Simulation summary

Within B1WC, rhombohedral BiLiTe2 (space group R-3m) is found to have a computed min. direct gap of 1.752 eV.